r2SCAN+rVV10 with HSE06 band edges run on tetragonal Nb5Te4(100) on top of rhombohedral MgB9N(10-11) (remark: this method failed a lab check: a barrier's change between two metals on one substrate) finished: φBn = 1.14 eV, φBp = 1.21 eV
r2SCAN+rVV10 with HSE06 band edges run on cubic ScPt(111) on top of hexagonal WS2(0001) (remark: this method failed a lab check: a barrier's change between two metals on one substrate) finished: φBn = 0.459 eV, φBp = 1.05 eV
r2SCAN+rVV10 with HSE06 band edges run on orthorhombic NiGe(101) on top of orthorhombic Ba2ZnBi2(110) (remark: this method failed a lab check: a barrier's change between two metals on one substrate) finished: φBn = 0.0514 eV, φBp = -0.0195 eV
r2SCAN+rVV10 with HSE06 band edges run on tetragonal MoO2(100) on top of rhombohedral LaAlO3(10-14) (remark: this method failed a lab check: a barrier's change between two metals on one substrate) finished: φBn = 1.83 eV, φBp = 3.41 eV
r2SCAN+rVV10 with HSE06 band edges run on cubic Nb(110) on top of rhombohedral Ba3As2O8(01-12) (remark: this method failed a lab check: a barrier's change between two metals on one substrate) finished: φBn = 1.57 eV, φBp = 4.70 eV
r2SCAN+rVV10 with HSE06 band edges run on cubic TiRe(110) on top of monoclinic Al2O3(100) (remark: this method failed a lab check: a barrier's change between two metals on one substrate) finished: φBn = 2.07 eV, φBp = 4.57 eV
r2SCAN+rVV10 with HSE06 band edges run on cubic Ag(110) on top of orthorhombic InVO4(112) (remark: this method failed a lab check: a barrier's change between two metals on one substrate) finished: φBn = 1.21 eV, φBp = 3.44 eV
r2SCAN+rVV10 with HSE06 band edges run on cubic BaNbO3(111) on top of hexagonal Al5C3N(0001) (remark: this method failed a lab check: a barrier's change between two metals on one substrate) finished: φBn = 0.0791 eV, φBp = 2.22 eV
r2SCAN+rVV10 with HSE06 band edges run on P42/n Zr3Si(110) on P2/c GdTaO4(001) (remark: this method failed a lab check: a barrier's change between two metals on one substrate; 4f levels left out) finished: φBn = 0.763 eV, φBp = 4.84 eV
r2SCAN+rVV10 with HSE06 band edges run on cubic Pt(111) on top of TiO2(101) (P4_2/mnm), fit 2 (remark: this method failed a lab check: a barrier's change between two metals on one substrate) finished: φBn = 1.07 eV, φBp = 2.30 eV [lab value: Pt on TiO2 (rutile): Schottky barrier for electrons = 0 eV (n-type, in hydrogen atmosphere)]
r2SCAN+rVV10 with HSE06 band edges run on Ru(0001)/rutile-type GeO2(101) finished: φBn = 0.857 eV
r2SCAN+rVV10 with HSE06 band edges run on tetragonal IrO2(110) on top of tetragonal SnF4(001) (remark: this method failed a lab check: a barrier's change between two metals on one substrate) finished: φBn = 0.246 eV, φBp = 5.30 eV
r2SCAN with HSE06 band edges run on V5Si3 on SiGe(001) finished: φBn = 0.677 eV, φBp = 0.358 eV
r2SCAN with HSE06 band edges run on ZrN–Cd2SeTe(001) interface (remark: this method failed a lab check: a barrier's change between two contacts on one III–V crystal; this method failed a lab check: a barrier's change between two nitrides or other such compounds on Si or Ge) finished: φBn = 0.321 eV, φBp = 0.775 eV
r2SCAN+rVV10 with HSE06 band edges run on cubic Pb(110) on top of orthorhombic TlF(100) (remark: this method failed a lab check: a barrier's change between two metals on one substrate) finished: φBn = 1.02 eV, φBp = 2.47 eV
r2SCAN with HSE06 band edges run on Gd3Si5–InAs(110) interface (remark: this method failed a lab check: a barrier's change between two contacts on one III–V crystal; this method failed a lab check: a barrier's change between two nitrides or other such compounds on Si or Ge; 4f levels left out) finished: φBn = -0.787 eV, φBp = 1.04 eV